Calculated properties

We ran r²SCAN+rVV10 and r²SCAN on TlPbI3 (space group Cmcm) and found that its frequency ω of the strongest infrared-active mode is 60 cm-1, its IR intensity of the most intense mode is 160 km/mol, its infrared intensity sum is 601 km/mol and its maximum polar-mode LO frequency ωLO is 118 cm-1.

We ran r²SCAN+rVV10 and r²SCAN on ZrGeTe3Se (space group Cmc21) and found that its frequency ω of the strongest infrared-active mode is 184 cm-1, its IR intensity of the most intense mode is 234 km/mol, its infrared intensity sum is 788 km/mol and its maximum polar-mode LO frequency ωLO is 251 cm-1.

When IrP2O7 (space group P-1) is calculated with r²SCAN and HSE06, the frequency ω of the strongest infrared-active mode is 983 cm-1, the IR intensity of the most intense mode is 2271 km/mol, the infrared intensity sum is 11732 km/mol and the maximum polar-mode LO frequency ωLO is 1233 cm-1.

When Zn2Al3CrO8 (space group R-3m) is calculated with r²SCAN+U and HSE06, the frequency ω of the strongest infrared-active mode is 525 cm-1, the IR intensity of the most intense mode is 2336 km/mol, the infrared intensity sum is 9647 km/mol and the maximum polar-mode LO frequency ωLO is 816 cm-1.

When KAu(SO4)2 (space group C2/c) is calculated with DFT (r2SCAN), the frequency ω of the strongest infrared-active mode is 810 cm-1, the IR intensity of the most intense mode is 3017 km/mol, the infrared intensity sum is 6874 km/mol and the maximum polar-mode LO frequency ωLO is 1349 cm-1.

We ran r²SCAN+U and HSE06 on Ba3NiSb2O9 (space group P6_3/mmc) and found that its frequency ω of the strongest infrared-active mode is 656 cm-1, its IR intensity of the most intense mode is 2256 km/mol, its infrared intensity sum is 9716 km/mol and its maximum polar-mode LO frequency ωLO is 740 cm-1.

We ran r²SCAN and HSE06 on Sr2ZnRhO6 (space group P2_1/c) and found that its frequency ω of the strongest infrared-active mode is 573 cm-1, its IR intensity of the most intense mode is 2037 km/mol, its infrared intensity sum is 13364 km/mol and its maximum polar-mode LO frequency ωLO is 707 cm-1.

We ran DFT (r2SCAN) on Bi14WO24 (space group P1) and found that its frequency ω of the strongest infrared-active mode is 202 cm-1, its IR intensity of the most intense mode is 2370 km/mol, its infrared intensity sum is 34829 km/mol and its maximum polar-mode LO frequency ωLO is 935 cm-1.

We ran DFT (r2SCAN) on trigonal potassium hexafluorogermanate and found that its frequency ω of the strongest infrared-active mode is 592 cm-1, its IR intensity of the most intense mode is 567 km/mol, its infrared intensity sum is 1631 km/mol and its maximum polar-mode LO frequency ωLO is 646 cm-1.

We ran DFT (r2SCAN) on cubic magnesium germanide and found that its frequency ω of the strongest infrared-active mode is 220 cm-1, its IR intensity of the most intense mode is 1222 km/mol, its infrared intensity sum is 1222 km/mol and its maximum polar-mode LO frequency ωLO is 270 cm-1.

When FeGa2S4 (space group I-42m) is calculated with r²SCAN and HSE06, the frequency ω of the strongest infrared-active mode is 324 cm-1, the IR intensity of the most intense mode is 1218 km/mol, the infrared intensity sum is 1984 km/mol and the maximum polar-mode LO frequency ωLO is 399 cm-1.

We ran DFT (r2SCAN) on potassium tetrafluorobromate (space group I4/mcm) and found that its frequency ω of the strongest infrared-active mode is 444 cm-1, its IR intensity of the most intense mode is 653 km/mol, its infrared intensity sum is 1585 km/mol and its maximum polar-mode LO frequency ωLO is 581 cm-1.

When Ag3CuIn4Te8 (space group P-4) is calculated with r²SCAN+rVV10 and r²SCAN, the frequency ω of the strongest infrared-active mode is 165 cm-1, the IR intensity of the most intense mode is 702 km/mol, the infrared intensity sum is 1692 km/mol and the maximum polar-mode LO frequency ωLO is 180 cm-1.

We ran DFT (r2SCAN) on Cu2ZnSiTeSe3 (space group Cm) and found that its frequency ω of the strongest infrared-active mode is 357 cm-1, its IR intensity of the most intense mode is 341 km/mol, its infrared intensity sum is 1421 km/mol and its maximum polar-mode LO frequency ωLO is 401 cm-1.

When thulium nitride (space group Fm-3m) is calculated with DFT (r2SCAN), the frequency ω of the strongest infrared-active mode is 197 cm-1, the IR intensity of the most intense mode is 4200 km/mol, the infrared intensity sum is 4200 km/mol and the maximum polar-mode LO frequency ωLO is 556 cm-1.

We ran DFT (r2SCAN) on BaScSe2F (space group P4/mmm) and found that its frequency ω of the strongest infrared-active mode is 178 cm-1, its IR intensity of the most intense mode is 1212 km/mol, its infrared intensity sum is 2861 km/mol and its maximum polar-mode LO frequency ωLO is 438 cm-1.